First-principles data

compound, symmetry, case, method, result
ordered GeTe0.5Se0.5, P4/mmm, +1% axial strain in the [110] direction, r²SCAN+rVV10, volume 24.4 Å³/atom
C6H6F8O6, C2/c, pressure: 1 GPa, rVV10, mean electron mass 3.01 m_e